DFT results

r2SCAN+D3(BJ)-ATM run on tetragonal Mg₃Sc₄Rh intermetallic in P4/mmm, (110) facet, 4.6 Å slab (remark: doubtful) finished: net spin moment = 0.00 μ_B/atom
r2SCAN+rVV10 run on LaVNiP2 in I-4m2 finished: net spin moment = 0.40 μ_B/atom
DFT-HSE06 run on tetragonal PtNi₅ intermetallic in P4/mmm, (110) facet, 7.3 Å slab (remark: doubtful: the run may have ended in a false, metastable or unconverged electronic or spin state) finished: net spin moment = 0.85 μ_B/atom
DFT-PBEsol run on Ni5Ge in Cmmm, (010) surface, 10.4 Å film finished: net spin moment = 0.17 μ_B/atom
DFT (LDA) run on monoclinic iron cobalt antimonide FeCoSb₄ in P2/m, (110) facet, 8.4 Å slab (remark: doubtful) finished: net spin moment = 0.07 μ_B/atom
DFT-r2SCAN run on rhombohedral magnesium zinc vanadium oxide MgZn₃V₂O₈ in R3̄m finished: net spin moment = 0.14 μ_B/atom
DFT-PBEsol run on hexagonal TaCo₃ intermetallic in P6₃/mmc, (0001) facet, 6.2 Å slab finished: net spin moment = 0.58 μ_B/atom
DFT-PBEsol run on Rb2NaNiF6 in Fm-3m, (110) surface, 5.9 Å film finished: net spin moment = 0.10 μ_B/atom
DFT (LDA) run on monoclinic MnCoPt₂Ni₂ intermetallic in P2/m, (001) facet, 19.0 Å slab finished: net spin moment = 1.13 μ_B/atom
DFT-r2SCAN run on Cs2K2OsO4 in C2/m, (010) surface, 12.8 Å film finished: net spin moment = 0.22 μ_B/atom
GAM run on VNbO4 in Cmm2, (100) surface, 9.9 Å film finished: net spin moment = 0.26 μ_B/atom
GAM run on orthorhombic perovskite ScVO₃ finished: net spin moment = 0.40 μ_B/atom
DFT-r2SCAN run on tetragonal zirconium vanadium manganese germanide Zr₂VMnGe₂ in P4̄m2 (remark: doubtful) finished: net spin moment = 0.21 μ_B/atom
DFT (LDA) run on trigonal NiPt intermetallic in P3m1, (112̄0) facet, 6.7 Å slab finished: net spin moment = 0.51 μ_B/atom
HISS run on β-RbCrCl₃, (100) facet, 6.0 Å slab (remark: not the ground state) finished: net spin moment = 0.80 μ_B/atom
BEEF-vdW run on manganese germanide Mn₂Ge, (101̄0) surface slab, about 14 Å thick, with titanium in place of the outermost manganese finished: net spin moment = 1.27 μ_B/atom
r2SCAN+rVV10 run on monoclinic CrSb₃Se₄S₄ in C2/m finished: net spin moment = 0.18 μ_B/atom
DFT-HSE06 run on tetragonal ScTa₄Fe₅ intermetallic in P4/mmm, (110) facet, 6.4 Å slab finished: net spin moment = 0.63 μ_B/atom
DFT-PBEsol run on Heusler Rh₂NiSn, (110) facet, 8.6 Å slab finished: net spin moment = 0.30 μ_B/atom
DFT-PBEsol run on cubic ScTaRuFe intermetallic in F4̄3m, (110) facet, 6.6 Å slab finished: net spin moment = 0.20 μ_B/atom
DFT-PBEsol run on Zr3TiFe4H4 in Fmm2 finished: net spin moment = 0.30 μ_B/atom
vdW-DF run on monoclinic VSn₂S₅Se in Cm, nanosheet, layer count 2 finished: net spin moment = 0.11 μ_B/atom
DFT-PBEsol run on FeCoZn intermetallic, (110) surface slab, about 10 Å thick, with iridium in place of the outermost cobalt finished: net spin moment = 1.17 μ_B/atom
DFT (LDA) run on tetragonal iridium indium oxide IrIn₂O₆ in P4₂/mnm, (001) facet, 14.7 Å slab finished: net spin moment = 0.00 μ_B/atom
DFT-r2SCAN run on Y₄RuCu₃ intermetallic, (110) surface slab, about 7 Å thick, with manganese in place of the outermost copper finished: net spin moment = 0.99 μ_B/atom
DFT-r2SCAN run on MgNbCo2 in P4/mmm, (110) surface, 8.6 Å film finished: net spin moment = 0.34 μ_B/atom
PBEsol+SOC run on SrCoNi2 in R-3m, (11-20) surface, 4.0 Å film finished: net spin moment = 0.69 μ_B/atom
r2SCAN+rVV10 run on orthorhombic CoCuC₈N₁₂ in Cmmm (remark: not the ground state; doubtful) finished: net spin moment = 0.09 μ_B/atom
DFT-PBEsol run on MnPt2Sn4 in R-3m, (0001) surface, 9.1 Å film finished: net spin moment = 0.48 μ_B/atom
DFT-HSE06 run on AuCoF6 in P-1, sheet, 3 layers finished: net spin moment = 0.50 μ_B/atom
DFT-r2SCAN run on tetragonal Ti₃Au₄Al intermetallic in I4/mmm, (100) facet, 4.4 Å slab finished: net spin moment = 0.44 μ_B/atom
DFT-r2SCAN run on yttrium manganese germanide YMnGe, (001) surface slab, thickness t ≈ 14 Å (ordered-cell indices), Ga substitution at the outermost Y sites finished: net spin moment = 1.16 μ_B/atom